Computed values

With DFT-PBEsol, we obtain for Ge self-diffusion along the Σ9 (221)[1-10] symmetric tilt grain boundary in diamond-cubic Ge (charge state 0) (remark: not checked against measurements) a Ge vacancy migration energy along [1-10] of 0.24 eV, a Ge vacancy migration energy along [11-4] of 0.45 eV and an Em(Ge_i) along [11-4], self-interstitial of 0.90 eV.